Calculated properties

compound  space group  case  functional  mean N–Sn distance (defect N to 3 Sn neighbours) [Å]
alpha-tin(II) oxide  P4/nmm  complex formed by an indium-for-tin substitution and a nitrogen-for-oxygen substitution, charge -1, Cs symmetry  RPBE at r²SCAN's lattice  2.163